Formula & Space group & Case & Functional & Remark & Result \\
\hline
reaction O2* → 2 O* on Ir(111) precovered with 1.2 (MeCp) per nm² & - & 1.61 nm² cell & harmonic transition-state theory on rev-vdW-DF2 & this method missed its lab check on clean surfaces' barriers & log10 of the forward rate constant in s⁻¹ (200 °C) 12.3; log10 of the forward rate constant in s⁻¹ (300 °C) 12.4; log10 of the forward rate constant in s⁻¹ (400 °C) 12.5; log10 of the backward rate constant in s⁻¹ (300 °C, per site at unit coverages) -7.0 \\
gas-phase dissociative electron attachment e⁻ + IrMe(CO)2 → Ir(CO)2 + CH3⁻ & - & - & ωB97M-V//ωB97X-D3(BJ) & not checked against measurements & thermochemical threshold energy at 0 K 2.19 eV \\
formation of the FeO⁺/F⁻ ion pair in electron collisions with free FeOF molecules & - & - & PBE0-D3(BJ)//ωB97X-D3(BJ) & not checked against measurements; a ground state's spin is unsure & thermochemical threshold energy at 0 K 10.30 eV \\
pristine Ru(0001) slab & - & band of the antisymmetric C-H stretch of CH3 bonded to O (2 modes per cell) at the reacting site before the step OMe* + H* → MeOH (earlier: MeOH dissociates at a bond to H), 1.0 nm² cell & rev-vdW-DF2 & - & mean length of the stretching bonds 1.102 Å \\
CF2 on an AlN(0001) slab with NH2 on three out of four top Al atoms and NH3 on the others & - & coverage 1.00 per nm², reacted: CHF2 (with H from the surface, on N) & rev-vdW-DF2//r2SCAN+rVV10 & not checked against measurements; the slab has an unscreened polarization field; other products may be lower & reactive adsorption energy from the gas (negative if exothermic) -2.71 eV \\
gas-phase reaction RuF6 + NH3 → RuF5(NH2) + HF & - & - & ωB97M(2)//PBE0-D3(BJ) & not checked against measurements; the functionals disagree widely & reaction enthalpy at 298 K -108.0 kJ/mol \\
chlorine-on-oxygen substitutional defect in amorphous indium-gallium-zinc oxide (In:Ga:Zn molar ratio of 1:1:4) & - & at an O site originally bonded to Ga at 1.85 Å, Ga at 1.85 Å, Zn at 1.92 Å, Fermi level at the conduction band minimum, against ½Cl2 and ½O2 & DFT-r2SCAN & a learned potential made the glass; not checked against measurements; one site in one model; includes a lasting rearrangement of the glass & formation energy (charge -1) 3.82 eV \\
AlH2(N(CH3)2)* on Al-terminated Al3Ti(110) & - & - & detailed balance with unit sticking on r2SCAN+rVV10//rev-vdW-DF2 & the same calculation in rev-vdW-DF2 missed its lab check on binding energies; some starts fell apart, so it may be short-lived & log10 of the desorption rate constant in s⁻¹ (200 °C) -8.1; log10 of the desorption rate constant in s⁻¹ (300 °C) -3.6; log10 of the desorption rate constant in s⁻¹ (400 °C) -0.4 \\
gaseous MoCpCl & - & name: chloro(cyclopentadienyl)molybdenum & ωB97M-V//ωB97X-D3(BJ) & the singlet is spin-contaminated, so the true gap is probably about twice this & electronic energy of the singlet relative to the triplet 0.23 eV \\
AlI_ads + H_ads → Al_ads + HI_ads on aluminum-terminated Al3Ta(110) & - & - & harmonic transition-state theory on rev-vdW-DF2 & this method missed its lab check on barriers; probably too high; only an estimate, as no saddle converged & log10 of the backward rate constant in s⁻¹ (300 °C, per site at unit coverages) 13.1 \\
adsorbed layer of Mo atoms on Si-terminated Mo3Si(110) & - & 1.35 nm² cell & optB88-vdW//rev-vdW-DF2 & not checked against measurements; lies above a mixture of thinner and denser layers in rev-vdW-DF2 & mean formation energy per adsorbate (14.8 per nm², against Mo(s)) 0.49 eV \\
SiH3(NiPr2) on the 2×1 reconstructed Si(100) surface terminated by one Cl per dimer atom & - & coverage 0.85 per nm², intact & RPBE-D3//r2SCAN+rVV10 & not checked against measurements & adsorption energy (negative if bound) -0.39 eV \\
an O vacancy with added 2 H near the interface of Si4O5N2 on Si(001) & - & 0.3 Å into the amorphous Si4O5N2 from interface 1 & HISS & one site in one model; not checked against measurements & passivation reaction energy (negative if exothermic) exchanging atoms with H2 molecules (Fermi level at mid-gap of Si) -0.78 eV \\
conversion of CH3C(O)OOH and GeH(SiH3)3 to CH3COOH and GeH(SiH3)2(OSiH3) in an aqueous medium & - & undissociated molecules at 1 mol/L in pure water, no explicit solvent & ωB97M-V/SMD//B3LYP-D4 & checked against only a few measurements & Gibbs energy of reaction at 25 °C -414.0 kJ/mol; electronic energy of reaction -417.8 kJ/mol \\
clean (010)-oriented NiSi surface (Pnma convention, b shorter than a and c) & - & Cl atom (bonded to Ta, and to Ni of the surface; Cl-Ta 2.39 Å, Cl-surface Ni 2.26 Å) of intact adsorbed TaCl5, coverage 0.89 per nm² & RPBE ΔSCF on r2SCAN+rVV10 geometries & its lab check passed, but had no case like this; the thin slab distorts; the surface is metastable, as it has a lower form; at best metastable, as a reacted form is lower & core-level Cl 2p3/2 binding energy (from the Fermi level, calibrated to one measured line) 199.14 eV \\
HfZrO4 & Pc & Si on Hf's site next to interstitial H, polar orthorhombic phase, Hf and Zr in alternate (001) planes, charge -1, C1 symmetry, local vibrational mode: the 4th highest of 6, a bend or wag of H across its bond to Si & DFT-r2SCAN & its lab check passed, but had no case like this & harmonic wavenumber 889 cm-1; harmonic wavenumber (³⁰Si in place of ²⁸Si at the defect's Si) 884 cm-1; harmonic wavenumber (¹⁸O in place of ¹⁶O at an O 1.64 Å from the defect's Si) 871 cm-1 \\
fluorine-terminated rutile SnO2(110) at 9.3 F nm⁻² & - & reaction Sn* + 4 F* → Sn vacancy + SnF4(g) at a top Sn atom (originally bonded to 5 O and 1 F), 1.29 nm² cell & RPBE//r2SCAN+rVV10 & not checked against measurements; sensitive to the slab's thickness & desorption energy of the etch product 2.67 eV \\
TiSi (titanium monosilicide) & Pnma & (001) surface, outer planes as cut: Ti/Si/Si/Ti at depths of 0.0/0.1/1.1/1.2 Å, axes: 6.5 × 3.6 × 5.0 Å & r2SCAN+rVV10//rev-vdW-DF2 & not checked against measurements & surface energy 2.2 J/m² \\
clean (110) surface of tungsten & - & reaction Mo(cht)(CO)3 → C10H7MoO3* + H* (by C-H scission; Mo(cht)(CO)3 = tricarbonyl(cycloheptatriene)molybdenum) at a full inhibitor layer of 3-hexyne (bound by hexyne → C6H9* + ½ H2; 3.4 per nm²), 1.48 nm² cell & r2SCAN+rVV10 & - & reacting C-H distance at the transition state 1.48 Å; reacting H-W distance at the transition state 2.29 Å; reacting C-W distance at the transition state 2.28 Å \\
a-InGaZnO4 (cooling rate 270 K/ps) & - & O atom (bonded to 2 In and 1 Zn at 1.95 to 2.13 Å), defect-free, quenched sample 5 & r2SCAN with semicore states & such values missed their lab check; a learned potential made the glass & quadrupole coupling C_Q of ¹⁷O 5.27 MHz \\
Mo(O)H2 + O channel of gas-phase MoO2H2 dissociation & - & - & B2GP-PLYP-D3(BJ)//ωB97X-D3(BJ) & not checked against measurements & bond dissociation energy at 0 K 6.81 eV \\
solid Ru(C7H7O)(C5H5) (C7H7O has SMILES CC([O-])=C1C=CC=C1) & - & molecular crystal, space group P21/c, 4 formula units per primitive cell & rev-vdW-DF2 & - & mean Ru-C bond length 2.187 Å; shortest intermolecular O-H contact 2.35 Å; shortest intermolecular C-H contact 2.73 Å; shortest intermolecular H-H contact 2.20 Å; shortest intermolecular Ru-C contact 4.23 Å \\
pseudomorphic Os on Ir(110) & - & - & DFT-PBEsol & the same calculation in r2SCAN+rVV10 missed its lab check on wetting & energy per atom to add monolayer 1 from the unstrained bulk metal (negative if it wets) 0.44 eV; energy per atom to add monolayer 2 from the unstrained bulk metal 0.05 eV; energy per atom to add monolayer 3 from the unstrained bulk metal 0.14 eV; change in surface energy from the first monolayer, against the bulk metal 0.68 J/m²; binding energy per atom of the first monolayer against free atoms (positive if bound) 9.02 eV; energy per atom to bury the first monolayer under the substrate's top layer -0.41 eV \\
solution-phase Ge–H scission by HF (germanium model cluster GeH(GeH3)2–H, water as solvent) & - & 6 further explicit waters, etchant at 1 mol/L, direct path with no adduct & ωB97M-V/SMD//B3LYP-D4 & this method missed its lab check & Gibbs energy of the reactant complex relative to the separated reactants (25 °C) 29.1 kJ/mol; Gibbs energy of the transition state relative to the separated reactants (Ge-F forms, Ge-H breaks and H transfer, 25 °C) 136.9 kJ/mol; Gibbs energy of the product complex relative to the separated reactants (25 °C) 21.0 kJ/mol \\
amorphous SiO2 with 4.1 Si-CH3 per nm² & - & recoil ejection of O from the surface, kick along the outward normal to the O atom, which has 2 O-Si bonds to the surface and lies 1.86 Å below the highest atom, 1.45 nm² cell at 0 K & DFT-r2SCAN & a learned potential made the glass & mean length of its O-Si bonds to the surface (before the kick) 1.63 Å; Bader charge of the kicked O (before the kick) -1.61 e; mean Bader charge of the Si bonded to it (before the kick) 3.16 e \\
substitutional Mo on the Al site at the Σ5(310)[001] symmetric tilt grain boundary of CsCl-type NiAl & - & 1.29 solute atoms per nm² & DFT-PBEsol & not checked against measurements & segregation energy from the same sort of site in bulk NiAl (negative if bound) (most stable site) -0.39 eV \\
the first transition state in the aqueous cleavage of the Si-N bond of Si(NH2)3-NHSiH3 (a cluster model of silicon nitride) by water (helped by ethylenediamine) & - & 3 further explicit waters, etchant at 1 mol/L, associative path; at this point: Si-O forms & B3LYP-D4/C-PCM & - & Si-N distance (bond to the leaving group) 1.738 Å; magnitude of the imaginary frequency 91 cm-1; Si-O distance (forming bond) 2.307 Å; angle between the forming bond and the bond to the leaving group 81 degrees \\
self-trapped-hole peroxide center with net charge +2 in amorphous In-Zn mixed oxide ([In]:[Zn] = 2:1) & - & on atoms within a few Å of an O site at the top of the valence band, originally bonded to In at 2.02 Å, In at 2.03 Å, Zn at 2.34 Å, Fermi level at the conduction band minimum, against the perfect film & HSE06 (relaxed in HSE06) & a learned potential made the glass; not checked against measurements, and a related check on crystals missed; one site in one model; includes a lasting rearrangement of the glass & formation energy (charge +2) 2.17 eV \\
gas-phase ligand-exchange reaction InF3 + Al(CH3)3 → In(CH3)F2 + Al(CH3)2F & - & - & ωB97X-D3(BJ) & - & reaction entropy at 298 K and 1 bar 19.4 J/(mol K); zero-point contribution to the reaction enthalpy 3.9 kJ/mol \\
gas-phase reaction SbH2(SMe) → SbH + MeSH & - & - & ωB97M(2)//PBE0-D3(BJ) & not checked against measurements & reaction enthalpy at 298 K 133.5 kJ/mol \\
clean GaN(11-20) & - & reaction AlCl3(g) → AlCl2* + Cl* (dissociative adsorption; AlCl2 goes to the N atom and Cl to the Ga atom) at two bonded surface atoms (bare Ga and bare N), 1.14 nm² cell & r2SCAN+rVV10 & charges from the smooth valence density & Bader charge of the reacting N atom at the transition state -1.83 e; Bader charge of the reacting Ga atom at the transition state 1.62 e; Bader charge of the reacting Al atom at the transition state 2.34 e; Bader charge of the reacting Cl atom at the transition state -0.62 e \\
one K atom on a free-standing pristine MoS2 monolayer with the trigonal prismatic 1H structure & - & - & HSE06+rVV10 on r2SCAN+rVV10 geometries & the same calculation in r2SCAN+rVV10 missed its lab check & binding energy (at its deepest site, against the free atom, positive if bound) 1.91 eV; energy relative to the free atom (at the transition state for passing through) 8.42 eV \\